Calculated properties

PbRbBr3 (space group Pnma) was studied in HSE, where its calculated energy gap equals 3.65 eV. SiS2 (space group Ibam) was studied in HSE, where its calculated energy gap equals 3.30 eV. Within CAM-B3LYP, Ga2SrP2 (space group R-3m) is found to have a calculated energy gap of 3.13 eV. TiTaSi2 (space group Amm2) was studied in HSE, where its calculated energy gap equals 0.00 eV. Within HSE, BiTlSTe (space group R3m) is found to have a calculated energy gap of 0.99 eV. SrCaSbI (space group R3m) was studied in HSE12s, where its calculated energy gap equals 1.78 eV. ZnLiRbS2 (space group C2/c) (biaxially strained by +1.5% in the (100) plane) was studied in HSE, where its calculated energy gap equals 3.73 eV. Within LDA, Ga4SrS7 (space group C2/c) is found to have a calculated energy gap of 1.57 eV. Within HSE, CdK2Rb2Sb2 (space group R-3m) is found to have a calculated energy gap of 1.28 eV. Fr2CuAgTiS4 (space group C222) (+2% uniaxial strain along [010]) was studied in SCAN+rVV10, where its calculated energy gap equals 1.72 eV. PtHfS4 (space group P-3m1) (biaxially strained by +2% in the (0001) plane) was studied in r²SCAN+D3(BJ), where its calculated energy gap equals 0.99 eV. Within r²SCAN50, MgCdTe2 (space group I-42d) is found to have a calculated energy gap of 4.57 eV. Within HSE, Sn2TlMn3Ti6 (space group Cmmm) is found to have a calculated energy gap of 0.00 eV. Within HSE, HfAg2Se3 (space group Imm2) is found to have a calculated energy gap of 2.35 eV. P2Se (space group P21/m) (-1.5% biaxial strain in the (001) plane) was studied in HSE06+D3(BJ), where its calculated energy gap equals 0.54 eV. ordered Ta0.5Nb0.5W2Mo (space group P-4m2) was studied in GGA-PBEsol, where its calculated energy gap equals 0.00 eV.